First-principles data

When the (110) surface of W₃Ti (Fm-3m) (11.1 Å film) is calculated with mBEEF, the D(E) averaged from about 0.2 eV below to about 0.2 eV above E_F is 0.851 states/eV per atom.

When the neutral Na self-interstitial (Naᵢ) in Y₃NaSiS₇ (P6₃) (24-atom cell) is calculated with PBEsol+SOC (remark: doubtful: the moment doesn't fit the electron count, so bands are partly filled on this k-mesh), the cell spin magnetic moment is 0.625 Bohr magnetons, the largest on-site spin moment is 0.197 Bohr magnetons and the magnitude of the largest atomic orbital magnetic moment is 0.005 Bohr magnetons.

When the (11-20) surface of TlGeSbBr6 (P312) (3.6 Å film) is calculated with HSE06 (remark: doubtful: the cells may differ in a second way, such as a distortion that only some of them made, so their differences needn't come from the stated change), the theoretical minimum direct band gap is 3.045 eV.

We ran HSE06+D3(BJ) on a 2D slab of Pt₂SnV₂Se₁₀ (Cm) (2 layers) and found that its net magnetic moment μ is 0.13 μB per atom.